With DFT (r2SCAN), we obtain for rhombohedral W6Ni7 intermetallic (#166) an electronic DOS in a window of about ±0.4 eV centered on the Fermi energy of 1.024 states/eV per atom.